{"formula": "Nb3CrC4", "sg": "Pm-3m", "xc": "HSE06 hybrid DFT", "remark": "doubtful", "formation energy referenced to the Fm-3m phases of NbC and CrC [meV/atom]": -12.73}
{"formula": "Cr3NbC4", "sg": "No. 221", "xc": "HISS", "remark": "doubtful: the cell and its end members may not have kept one structure", "formation energy referenced to the Fm-3m phases of NbC and CrC [meV/atom]": -37.09}
{"formula": "NbCrC2", "sg": "P4/mmm", "xc": "LDA (VWN)", "remark": "doubtful: it includes the strain energy of another functional's geometry", "formation energy referenced to the Fm-3m phases of NbC and CrC [meV/atom]": 150.1}